{"compound": "ordered Y3In0.5Ga0.5N4", "space_group": "No. 12", "system": "uniaxially strained by -0.8% along [010]", "method": "DFT-LDA", "calculated E_gap [eV]": 0.7}